First-principles data

compound & space group & case & functional & remark & result \\
\hline
amorphous InGaZnO4 (a-InGaZnO4) & - & O atom (bonded to 2 In and 2 Zn at 1.98 to 2.20 Å), defect-free, quenched sample 4 & r2SCAN & such values missed their lab check; a learned potential made the glass & quadrupole coupling C_Q of ¹⁷O -1.96 MHz; field-gradient asymmetry η 0.67 \\
Al & Fm-3m & in tension along [210], other stresses relaxed & r2SCAN & - & lowest phonon frequency (over a small supercell's wavevectors without the translations, negative if imaginary, at 10% tensile strain) 1.54 THz \\
m-HfO2 & - & bromine substituting for oxygen, on the O site with 3 Hf neighbours at a mean 2.08 Å, net spin 1 μB at charge +4 and 0 μB at charge +3 & HSE06 & it has rearranged away from the named sites; one charge is never the lowest (negative U); such energies were too low in their lab check & vertical emission energy if radiative (electron capture at charge +4) 4.40 eV \\
W segregant at the O-terminated Ir(111)/SiO2(0001) coincidence interface (SiO2 as α-quartz) & - & one solute atom per 0.83 nm², matched at 13:4 surface cells, rotated by 13.9°, SiO2 strained by -0.4% and -0.4% & r2SCAN & not checked against measurements; an idealized interface, with no sites tried inside the SiO2; the partner has distorted; the fracture surfaces are metastable; the bare oxygen-rich face may have a lower form & free-surface segregation energy from a substitutional site in bulk Ir (negative if bound) (solute on the Ir fracture surface) -0.45 eV \\